First-principles data

Zn<sub>2</sub>MnBa<sub>2</sub>As<sub>2</sub>O<sub>2</sub> (space group I4/mmm, no. 139), under biaxial strain of +1% in the (001) plane by DFT (r2SCAN) -> volume 19.5 A^3/atom
AgLiS (space group Cmme, no. 67) by DFT (r2SCAN) -> volume 19.0 A^3/atom
ordered InPSTe<sub>2.5</sub>Se<sub>0.5</sub> (space group P1, no. 1) by DFT (PBEsol) -> theoretical band gap 0.54 eV
CoFrF<sub>6</sub> (space group R-3, no. 148) by r²SCAN+rVV10 -> max. atomic spin moment m<sub>s</sub> 1.454 μB
W<sub>2</sub>Nb (space group C2/m, no. 12) by DFT (r2SCAN) -> average of the 8 shortest interatomic distances from the Nb site 2.788 Å
Nb<sub>2</sub>Te (space group P4/nmm, no. 129) by SCAN+rVV10 -> volume 21.4 A^3/atom
HfZn<sub>2</sub>O<sub>4</sub> (space group Imma, no. 74) by DFT (PBEsol) -> formation enthalpy -2.33 eV/atom
ordered LiBa<sub>0.5</sub>Ca<sub>0.5</sub>As (space group P-3m1, no. 164), constrained to the Li<sub>2</sub>BaCaP<sub>2</sub> lattice by PBE0 (remark: without LO-TO splitting) -> maximum zone-center phonon frequency (no LO-TO splitting) 433 cm⁻¹